Task: estimate the r2SCAN+rVV10 result for Ba2Cu3AgO4 (#12) (uniaxially strained by -2% along [010]).
Answer: calculated Eg 1.88 eV

Task: estimate the DFT (LDA) result for ZnIn2SeS3 (#8).
Answer: hole conductivity effective mass (directional harmonic mean) 0.308 mₑ

Q: What does MS1 give for CdSc3N (Pm-3m)?
A: The cell volume per atom is 18.0 A^3/atom.

Q: What does SCAN+rVV10 give for CdSiF6 (#225)?
A: The calculated Eg is 5.96 eV.